First-principles data

Formula & Symmetry & System & Method & Result \\
\hline
trigonal NaIrS$_{2}$ (10$\bar{1}$0) & P$\bar{3}$m1 & film 6.3 angstroms in thickness & HSE06 & avg. NN distance r$_{NN}$ 2.426 Å; height difference between the highest and lowest nuclei in the film 4.944 Å; minimum distance between any two atoms 2.296 Å \\
Mg2Sn2PAs3 & C2 & N substituting for P, 1 in 4 & r²SCAN & a-axis length 12.98 Å; length of lattice vector b 6.018 Å; unit-cell parameter c 5.958 Å; avg. dopant–NN distance (4 neighbors) 2.157 Å; change in average atomic volume -3.660 % \\